First-principles data

A Zn substitutional on Pd (ZnPd) in PdRh$_{2}$ (P-3m1, no. 164) (site fraction 1/9) was studied in MACE-MPA-0 (machine-learned potential), where its substitution energy equals -1.07 eV.
A Mn substitutional on Mo (MnMo) in Mo$_{6}$Ta$_{2}$Ti (P-31m, no. 162) (site fraction 1/18) was studied in r2SCAN, where its substitution energy equals 0.86 eV.
Rh substituting for Au in beta-Ti3Au (Pm-3n) (1 in 8) was studied in r2SCAN, where its lattice constant a equals 5.078 Å, its mean distance from the doped site to its 12 nearest neighbours equals 2.802 Å and its change in volume per atom equals -0.540 %.
Neutral antisite P on the Cu sublattice (PCu) in Cu$_{4}$La$_{3}$P$_{4}$O$_{2}$ (I4/mmm, no. 139) (relative to the pure elements, supercell of 26 atoms) was studied in HSE06 (remark: doubtful: it includes the strain energy of another functional's geometry), where its formation energy equals 1.81 eV.